First-principles data

GeNbS3 in Pnma, No. 62
functional: r2SCAN+rVV10
formation energy: -0.78 eV per atom

Sc3Au9Zn2 in Immm, No. 71
functional: DFT (r2SCAN)
formation energy: -0.53 eV per atom

YIr2GaSi in P4/nmm, No. 129
functional: DFT (r2SCAN)
formation energy: -1.04 eV per atom

Ru2HfGa in Fm-3m, No. 225
functional: DFT (r2SCAN)
formation energy: -0.64 eV per atom

CaCu2In5 in Immm, No. 71
functional: DFT (r2SCAN)
formation energy: -0.20 eV per atom

Y3Nb3Ru10B4 in Amm2, No. 38
functional: DFT (r2SCAN)
formation energy: -0.52 eV per atom

RhPSe in Pmn2_1, No. 31
functional: DFT (r2SCAN)
formation energy: -0.71 eV per atom

ordered TiPdCuIn0.5Ga0.5 in P-4m2, No. 115
functional: DFT (r2SCAN)
formation energy: -0.44 eV per atom

Lu3C2H in Immm, No. 71
functional: DFT (r2SCAN)
formation energy: -0.63 eV per atom

Cr2O(PO4)2 in Pnma, No. 62
functional: r2SCAN+U
formation energy: -2.19 eV per atom

Ti4IrS8 in C2/m, No. 12
functional: DFT (r2SCAN)
formation energy: -1.38 eV per atom

TlSb3F18 in P-3, No. 147
functional: r2SCAN+rVV10
formation energy: -2.39 eV per atom

BaZnSi in P-6m2, No. 187
functional: DFT (r2SCAN)
formation energy: -0.47 eV per atom

CsNa2CuO2 in I4/mmm, No. 139
functional: DFT (r2SCAN)
formation energy: -1.21 eV per atom

KNi3AlSi3O10(OH)2 in P1, No. 1
functional: r2SCAN+U
formation energy: -2.36 eV per atom

NpO2Cl2 in Pnma, No. 62
functional: r2SCAN+U
formation energy: -2.28 eV per atom

La2Sc4Si3O2 in I4/mmm, No. 139
functional: DFT (r2SCAN)
formation energy: -1.72 eV per atom

Ti5In in P-62m, No. 189
functional: DFT (r2SCAN)
formation energy: -0.08 eV per atom

Hf5Sn3N in P6_3/mcm, No. 193
functional: DFT (r2SCAN)
formation energy: -0.78 eV per atom

Ti3Mn2Fe in P4/mmm, No. 123
functional: DFT (r2SCAN)
formation energy: -0.15 eV per atom

V2Zn2Ga in Cmcm, No. 63
functional: DFT (r2SCAN)
formation energy: -0.14 eV per atom

BaCoO2Br in Cmcm
functional: r2SCAN+U
formation energy: -2.02 eV per atom

Rh2InSn in P4/mmm, No. 123
functional: DFT (r2SCAN)
formation energy: -0.42 eV per atom

MgTi14O25 in C2/c, No. 15
functional: r2SCAN+U
formation energy: -3.23 eV per atom